DFT results

Calculations on Zn2Pt5Cu [I4/mmm, #139] with rVV10 yield a mean atomic volume of 15.3 Å^3/atom.